Calculations on Ba2Bi2O7 [C2/m, monoclinic] with WC (remark: doubtful: it includes the strain energy of another functional's geometry) yield an E_f of -1.5 eV/atom.

With SevenNet-0 (machine-learned potential), we obtain for Ag2Au3In [C2, monoclinic] an E_f of -0.1 eV/atom.

Calculations on HfS6Sn2 [C2/m, monoclinic] with r²SCAN+D3(BJ) yield an E_f of -1.0 eV/atom.

Calculations on IrMnZn4 [C2/m, monoclinic] with r2SCAN meta-GGA yield an E_f of -0.2 eV/atom.